Computed values

formula  method  remark  E_a from the adsorbed reactant [eV]
H abstraction from adsorbed SiH2OC(CH3)(CHC(CH3)(O)), giving SiHOC(CH3)(CHC(CH3)(O))* + H*, on Rh(100)  r2SCAN+rVV10//rev-vdW-DF2  the same calculation in rev-vdW-DF2 missed its lab check  0.26
the reaction Ir(cyclo[CH2CH2CHCHCH2CHCHCH])* → Ir* + cyclo[CH2CH2CHCHCH2CHCHCH]* on Ir(100)  rev-vdW-DF2  this method missed its lab check; DFT didn't follow the whole path  1.08